DFT results

Crystal, Space group, Case, Functional, Result
TiMoGe4, C2/m, "Sc substituting for Ti, 1 in 6", HSEsol, DOS within ~0.4 eV of E_F 0.286 states/eV per atom
RhSbS3, -, atomically thin sheet, DFT-r2SCAN, ionization potential 5.22 eV
La2Pd4GeAs3, P-4m2, "neutral Pd vacancy defect (site 3 of 3), 30-atom cell", rev-vdW-DF2, DOS within ~0.4 eV of E_F 0.452 states/eV per atom
AgAsSe, Pnma, -, MN15-L, R at 589 nm 31.16 %; 589 nm extinction coefficient 0.815; optical constant n at 193 nm 2.032; 193 nm extinction coefficient 1.558